Formula & Symmetry & System & Functional & Remark & Result \\
\hline
LaThZn4 & Pmma & 2 + 2 superlattice & DFT (r2SCAN) & - & mass per unit volume 7.971 g cm⁻³; average nearest-neighbor distance 2.810 angstrom; lattice constant a 7.916 angstrom; unit-cell edge length b 3.635 angstrom; lattice parameter c 9.157 angstrom; average distance from Th to its 14 nearest neighbors 3.258 angstrom \\
lead chloride & - & two-dimensional (2D) nanosheet, two layers, parallel, Cl over Pb & DFT (r2SCAN) & - & electron affinity 4.1 eV \\
Cd2 Cl1 P1 & - & two-dimensional (2D) nanosheet, two layers, turned 180°, Cd over Cd & hybrid DFT (HSE06) & - & calculated lowest direct band-gap energy E_dir 0.270 eV \\
tungsten disulfide & - & two-dimensional (2D) nanosheet & DFT-LDA & - & electron affinity 4.0 eV \\
ordered SnS₀.₅Te₀.₅ & Pm & - & DFT (r2SCAN) & doubtful: it includes the strain energy of another functional's geometry & ΔHf -0.3 eV/atom \\
Na6BiP & P-6m2 & 1 + 1 superlattice & PET-OMat-S (machine-learned potential) & - & ΔHf -0.3 eV/atom \\
lanthanum lutetium oxide & P3m1 & - & DFT (PBE) & doubtful & CBM effective mass 1.30 mₑ \\
Au1 Cs1 O1 & Cmcm & - & DFT (PBE) & - & CBM effective mass 1.01 mₑ \\
tin disulfide & - & two-dimensional (2D) nanosheet, two layers, parallel, S over a deeper S & DFT-LDA & - & VBM depth below vacuum 6.9 eV \\
Al3P2As & Cm & - & PBE0@PBE & - & calculated band gap Eg 3.1 eV \\
B3 Fe2 Pt1 & Cmcm & - & DFT-LDA & not the ground state; doubtful: the average over energy may be far from the value at the Fermi level itself, and can even change the other way & mean density of states in a window of roughly ±0.4 eV centred on EF 0.648 states/eV per atom; electron spin polarization in an energy window around EF -31.33 % \\
B2 C1 Te1 & - & two-dimensional (2D) nanosheet, two layers, parallel, B over Te & rev-vdW-DF2 & doubtful & vacuum work function 3.3 eV \\